DFT results

clean (110) facet of W, reaction Ru(EtCp)2 → C14H17Ru* + H* (by C-H scission; Ru(EtCp)2 = bis(ethylcyclopentadienyl)ruthenium) at a full inhibitor layer of pyridine (bound by pyridine → C5H4N* + ½ H2; 4.7 per nm²), slab cell with a surface area of 1.48 nm² by r2SCAN+rVV10 (remark: the inhibitors move aside, over an unknown barrier) → atoms-in-molecules (AIM) charge of the reacting W atom at the transition state 0.26 e, atoms-in-molecules (AIM) charge of the reacting C atom at the transition state -0.23 e, atoms-in-molecules (AIM) charge of the reacting H atom at the transition state -0.17 e